{"formula": "rhombohedral Ba2Rh3Sn intermetallic", "sg": "R-3m, #166", "xc": "r²SCAN", "electrons per atom (filled shells, Ba 5p)": 5.9, "band centre from the Fermi level (filled shells, Ba 5p) [eV]": -13.28, "electrons per atom (filled shells, Rh 4d)": 8.7, "band centre from the Fermi level (filled shells, Rh 4d) [eV]": -1.73, "electrons per atom (filled shells, Sn 5s)": 1.4, "band centre from the Fermi level (filled shells, Sn 5s) [eV]": -7.88}
{"formula": "cubic barium rhodium germanide Ba3Rh4Ge4", "sg": "I-43m, #217", "xc": "r²SCAN", "electrons per atom (filled shells, Ba 5p)": 5.9, "band centre from the Fermi level (filled shells, Ba 5p) [eV]": -13.46, "electrons per atom (filled shells, Rh 4d)": 8.4, "band centre from the Fermi level (filled shells, Rh 4d) [eV]": -2.48, "electrons per atom (filled shells, Ge 4s)": 1.6, "band centre from the Fermi level (filled shells, Ge 4s) [eV]": -8.56}
{"formula": "orthorhombic barium nickel silicide BaNi5Si2", "sg": "Immm, #71", "xc": "r²SCAN", "electrons per atom (filled shells, Ba 5p)": 5.9, "band centre from the Fermi level (filled shells, Ba 5p) [eV]": -13.21, "electrons per atom (filled shells, Ni 3d)": 8.9, "band centre from the Fermi level (filled shells, Ni 3d) [eV]": -2.01, "electrons per atom (filled shells, Si 3p)": 3.3, "band centre from the Fermi level (filled shells, Si 3p) [eV]": -4.05}
{"formula": "tetragonal platinum indium arsenide Pt5InAs", "sg": "P4/mmm, #123", "xc": "r²SCAN", "electrons per atom (filled shells, As 4s)": 1.6, "band centre from the Fermi level (filled shells, As 4s) [eV]": -13.17, "electrons per atom (filled shells, As 4p)": 3.5, "band centre from the Fermi level (filled shells, As 4p) [eV]": -5.94}
{"formula": "FeTaSe2", "sg": "P21/c", "xc": "r2SCAN+rVV10", "electrons per atom (filled shells, Fe 3d)": 6.7, "band centre from the Fermi level (filled shells, Fe 3d) [eV]": -2.79, "electrons per atom (filled shells, Ta 5d)": 4.1, "band centre from the Fermi level (filled shells, Ta 5d) [eV]": -3.29, "electrons per atom (filled shells, Se 4p)": 4.4, "band centre from the Fermi level (filled shells, Se 4p) [eV]": -4.33}
{"formula": "monoclinic strontium lead cadmium oxide SrPbCdO4", "sg": "P2/m, #10", "xc": "r²SCAN", "electrons per atom (filled shells, Pb 6s)": 1.0, "band centre from the valence band top (filled shells, Pb 6s) [eV]": -6.45, "electrons per atom (filled shells, Pb 6p)": 0.9, "band centre from the valence band top (filled shells, Pb 6p) [eV]": -2.81, "electrons per atom (filled shells, Cd 4d)": 9.9, "band centre from the valence band top (filled shells, Cd 4d) [eV]": -6.26}
{"formula": "monoclinic zirconium rhodium germanide Zr2RhGe2", "sg": "C2/m, #12", "xc": "r²SCAN", "electrons per atom (filled shells, Ge 4p)": 2.9, "band centre from the Fermi level (filled shells, Ge 4p) [eV]": -3.59}
{"formula": "cubic TiTaMo2 intermetallic", "sg": "Fm-3m, #225", "xc": "r²SCAN", "electrons per atom (filled shells, Ti 3d)": 2.8, "band centre from the Fermi level (filled shells, Ti 3d) [eV]": -1.42, "electrons per atom (filled shells, Ta 5d)": 4.0, "band centre from the Fermi level (filled shells, Ta 5d) [eV]": -1.98, "electrons per atom (filled shells, Mo 4d)": 5.4, "band centre from the Fermi level (filled shells, Mo 4d) [eV]": -1.82}
{"formula": "orthorhombic cobalt nickel arsenide Co2Ni3As2", "sg": "Ibam, #72", "xc": "r²SCAN", "electrons per atom (filled shells, As 4p)": 3.8, "band centre from the Fermi level (filled shells, As 4p) [eV]": -5.62}
{"formula": "monoclinic lithium lanthanum yttrium telluride Li3LaY2Te6", "sg": "C2/m, #12", "xc": "r2SCAN+rVV10", "electrons per atom (filled shells, La 5d)": 1.9, "electrons per atom (filled shells, La 4f)": 0.2, "band centre from the valence band top (filled shells, La 4f) [eV]": -1.15, "electrons per atom (filled shells, Y 4d)": 1.8, "electrons per atom (filled shells, Te 5s)": 1.7, "band centre from the valence band top (filled shells, Te 5s) [eV]": -10.28}
{"formula": "C9H6DyN3O7", "sg": "P-1", "xc": "r2SCAN+rVV10", "electrons per atom (filled shells, N 2p)": 3.3, "band centre from the valence band top (filled shells, N 2p) [eV]": -4.70, "electrons per atom (filled shells, H 1s)": 0.5, "band centre from the valence band top (filled shells, H 1s) [eV]": -6.76}
{"formula": "orthorhombic ordered Mg0.5Zn0.5O", "sg": "Pmc2_1, #26", "xc": "r²SCAN", "electrons per atom (filled shells, Zn 3d)": 9.9, "band centre from the valence band top (filled shells, Zn 3d) [eV]": -4.07, "electrons per atom (filled shells, O 2p)": 5.5, "band centre from the valence band top (filled shells, O 2p) [eV]": -2.16}
{"formula": "hexagonal CaCuAu intermetallic", "sg": "P-6m2, #187", "xc": "r²SCAN", "electrons per atom (filled shells, Cu 3d)": 9.9, "band centre from the Fermi level (filled shells, Cu 3d) [eV]": -2.66, "electrons per atom (filled shells, Au 5d)": 9.8, "band centre from the Fermi level (filled shells, Au 5d) [eV]": -4.97}
{"formula": "Y4CuGa12", "sg": "Im-3m", "xc": "r²SCAN", "electrons per atom (filled shells, Y 4d)": 2.3, "band centre from the Fermi level (filled shells, Y 4d) [eV]": -2.86, "electrons per atom (filled shells, Cu 3d)": 9.7, "band centre from the Fermi level (filled shells, Cu 3d) [eV]": -3.92, "electrons per atom (filled shells, Ga 4s)": 1.1, "band centre from the Fermi level (filled shells, Ga 4s) [eV]": -6.47}
{"formula": "tetragonal lanthanum platinum gold germanide La2PtAu3Ge4", "sg": "P-4m2, #115", "xc": "r²SCAN", "electrons per atom (filled shells, La 5d)": 2.1, "band centre from the Fermi level (filled shells, La 5d) [eV]": -2.70, "electrons per atom (filled shells, La 4f)": 0.2, "band centre from the Fermi level (filled shells, La 4f) [eV]": -1.99, "electrons per atom (filled shells, Pt 5d)": 9.0, "band centre from the Fermi level (filled shells, Pt 5d) [eV]": -3.34}
{"formula": "C8H5Br3FNO", "sg": "P-1", "xc": "r2SCAN+rVV10", "electrons per atom (filled shells, N 2p)": 3.6, "band centre from the valence band top (filled shells, N 2p) [eV]": -6.23, "electrons per atom (filled shells, Br 4p)": 4.9, "band centre from the valence band top (filled shells, Br 4p) [eV]": -2.58, "electrons per atom (filled shells, F 2p)": 5.2, "band centre from the valence band top (filled shells, F 2p) [eV]": -6.03}
{"formula": "C6H5AgN2O2S", "sg": "P21/c", "xc": "r2SCAN+rVV10", "electrons per atom (filled shells, N 2p)": 3.3, "band centre from the valence band top (filled shells, N 2p) [eV]": -4.42, "electrons per atom (filled shells, H 1s)": 0.6, "band centre from the valence band top (filled shells, H 1s) [eV]": -6.07, "electrons per atom (filled shells, S 3p)": 3.8, "band centre from the valence band top (filled shells, S 3p) [eV]": -3.70}
{"formula": "tetragonal calcium bismuth fluoride Ca2BiF2", "sg": "I4/mmm, #139", "xc": "r²SCAN", "electrons per atom (filled shells, Bi 6s)": 1.9, "band centre from the Fermi level (filled shells, Bi 6s) [eV]": -10.68, "electrons per atom (filled shells, Bi 6p)": 4.4, "band centre from the Fermi level (filled shells, Bi 6p) [eV]": -2.09, "electrons per atom (filled shells, F 2p)": 5.8, "band centre from the Fermi level (filled shells, F 2p) [eV]": -7.45}
{"formula": "HP-rubidium triborate", "xc": "r²SCAN", "electrons per atom (filled shells, Rb 4p)": 6.0, "band centre from the valence band top (filled shells, Rb 4p) [eV]": -8.75, "electrons per atom (filled shells, B 2p)": 1.1, "band centre from the valence band top (filled shells, B 2p) [eV]": -5.35, "electrons per atom (filled shells, O 2p)": 4.9, "band centre from the valence band top (filled shells, O 2p) [eV]": -3.22}
{"formula": "hexagonal YbMgSn intermetallic", "sg": "P-62m, #189", "xc": "r²SCAN", "electrons per atom (filled shells, Sn 5p)": 3.6, "band centre from the Fermi level (filled shells, Sn 5p) [eV]": -2.52}
{"formula": "cubic barium boride (BaB6)", "sg": "Pm-3m, #221", "xc": "r²SCAN", "electrons per atom (filled shells, Ba 5p)": 5.9, "band centre from the Fermi level (filled shells, Ba 5p) [eV]": -12.29, "electrons per atom (filled shells, B 2p)": 2.5, "band centre from the Fermi level (filled shells, B 2p) [eV]": -4.05}
{"formula": "Cs2CuF4", "sg": "Cmce", "xc": "r2SCAN+U", "electrons per atom (filled shells, Cs 5p)": 5.9, "band centre from the valence band top (filled shells, Cs 5p) [eV]": -5.84, "electrons per atom (filled shells, Cu 3d)": 9.1, "band centre from the valence band top (filled shells, Cu 3d) [eV]": -2.55, "electrons per atom (filled shells, F 2p)": 5.8, "band centre from the valence band top (filled shells, F 2p) [eV]": -2.12}
{"formula": "orthorhombic SrAl intermetallic", "sg": "Cmcm, #63", "xc": "r²SCAN", "electrons per atom (filled shells, Al 3p)": 2.9, "band centre from the Fermi level (filled shells, Al 3p) [eV]": -1.35}
{"formula": "monoclinic Sc8Cu2Al intermetallic", "sg": "C2/m, #12", "xc": "r²SCAN", "electrons per atom (filled shells, Sc 3d)": 1.9, "band centre from the Fermi level (filled shells, Sc 3d) [eV]": -1.13, "electrons per atom (filled shells, Cu 3d)": 9.7, "band centre from the Fermi level (filled shells, Cu 3d) [eV]": -3.33, "electrons per atom (filled shells, Al 3p)": 2.7, "band centre from the Fermi level (filled shells, Al 3p) [eV]": -2.17}
{"formula": "tetragonal ScMgPt4Ga2 intermetallic", "sg": "P4/mmm, #123", "xc": "r²SCAN", "electrons per atom (filled shells, Ga 4p)": 2.5, "band centre from the Fermi level (filled shells, Ga 4p) [eV]": -4.27}
{"formula": "hexagonal ScCo3GeC", "sg": "P6/mmm, #191", "xc": "r²SCAN", "electrons per atom (filled shells, Ge 4p)": 3.1, "band centre from the Fermi level (filled shells, Ge 4p) [eV]": -4.62, "electrons per atom (filled shells, C 2p)": 3.4, "band centre from the Fermi level (filled shells, C 2p) [eV]": -5.94}
{"formula": "tetragonal Hf2MoPd intermetallic", "sg": "P4/mmm, #123", "xc": "r²SCAN", "electrons per atom (filled shells, Hf 5d)": 2.9, "band centre from the Fermi level (filled shells, Hf 5d) [eV]": -2.18, "electrons per atom (filled shells, Mo 4d)": 5.5, "band centre from the Fermi level (filled shells, Mo 4d) [eV]": -1.65, "electrons per atom (filled shells, Pd 4d)": 9.2, "band centre from the Fermi level (filled shells, Pd 4d) [eV]": -3.90}
{"formula": "Sc3CSb", "sg": "Pm-3m", "xc": "r²SCAN", "electrons per atom (filled shells, Sb 5p)": 4.0, "band centre from the Fermi level (filled shells, Sb 5p) [eV]": -3.97}
{"formula": "hexagonal GdAg2Zn3 intermetallic", "sg": "P6/mmm, #191", "xc": "r²SCAN", "electrons per atom (filled shells, Zn 3d)": 10, "band centre from the Fermi level (filled shells, Zn 3d) [eV]": -7.48}
{"formula": "monoclinic rubidium rhenium selenide Rb2Re3Se6", "sg": "C2/c, #15", "xc": "r2SCAN+rVV10", "electrons per atom (filled shells, Rb 4p)": 6.0, "band centre from the valence band top (filled shells, Rb 4p) [eV]": -11.41, "electrons per atom (filled shells, Re 5d)": 5.6, "band centre from the valence band top (filled shells, Re 5d) [eV]": -3.38, "electrons per atom (filled shells, Se 4p)": 4.5, "band centre from the valence band top (filled shells, Se 4p) [eV]": -3.09}
{"formula": "monoclinic Ca2Ti6O11N2", "sg": "Cm, #8", "xc": "r²SCAN", "electrons per atom (filled shells, Ti 3d)": 2.0, "band centre from the valence band top (filled shells, Ti 3d) [eV]": -3.32, "electrons per atom (filled shells, O 2p)": 4.9, "band centre from the valence band top (filled shells, O 2p) [eV]": -2.94, "electrons per atom (filled shells, N 2p)": 4.2, "band centre from the valence band top (filled shells, N 2p) [eV]": -1.38}
{"formula": "tetragonal cobalt nickel copper nitride CoNi2CuN", "sg": "P4/mmm, #123", "xc": "r²SCAN", "electrons per atom (filled shells, N 2p)": 4.3, "band centre from the Fermi level (filled shells, N 2p) [eV]": -7.01}